* fcc Ir (Fm-3m), +1.6% uniaxial strain along [110]: HSE06 hybrid DFT calculated electronic band gap 0.00 eV; vs experimental value: unstrained Ir (fcc, Fm-3m): band gap 0 eV (a metal, no gap)
* Zr2Te (P63/mmc): DFT (PBEsol) calculated electronic band gap 0.00 eV
* Ga2AlP2As (P-3m1), at 1.5 GPa: HSE06 hybrid DFT calculated electronic band gap 0.00 eV
* Ba2CaF6 (Immm): r2SCAN50 calculated electronic band gap 12.26 eV
* MgHg4S4Se (R3m), biaxially strained by +1.6% in the (0001) plane, cell otherwise fixed: HSE06 hybrid DFT calculated electronic band gap 0.71 eV
* YNi2Ge2 (Fmmm): r2SCAN meta-GGA calculated electronic band gap 0.00 eV
* MgHfF6 (Fm-3m): DFT-LDA calculated electronic band gap 7.42 eV
* In2SbGaAlAs5 (Cm), under uniaxial strain of +1.5% in the [001] direction: BEEF-vdW calculated electronic band gap 0.25 eV
* SrAg5 (P6/mmm): DFT (PBEsol) calculated electronic band gap 0.00 eV
* Ag2CdSiSSe3 (Cm), -1% biaxial strain in the (001) plane: r2SCAN meta-GGA calculated electronic band gap 0.92 eV
* CsRbLiInH6 (P3m1), +0.8% isotropic strain within the (0001) plane: HISS+SOC calculated electronic band gap 2.95 eV
* SnPtS2Se2 (P3m1): HISS calculated electronic band gap 1.36 eV